Computed values

- Ca2LaAlN [P2/m], point defect Zn_Al, 1 of 6 replaced: DFT-LDA (remark: doubtful: it includes the strain energy of another functional's geometry) substitutional energy 0.4 eV